[r2SCAN+rVV10] one gold atom on an unsupported 1T-PtSe₂ monolayer with two selenium vacancies, one on each side, at the closest possible distance, at the transition state for passing through (remark: the spin state depends on the k-mesh): Au magnetic moment (Hirshfeld) = 0.02 μB, total spin moment of the cell = 1 μB
[r2SCAN+rVV10] single Au atom on freestanding pristine monolayer PtS₂ in the 1T phase, where it lands (remark: the spin state depends on the k-mesh): Au magnetic moment (Hirshfeld) = 0.23 μB, total spin moment of the cell = 1 μB
[r2SCAN+rVV10] single Au atom on freestanding pristine monolayer HfS₂ in the 1T phase, at the transition state for passing through (remark: the spin state depends on the k-mesh): Au magnetic moment (Hirshfeld) = 0.01 μB, total spin moment of the cell = 1 μB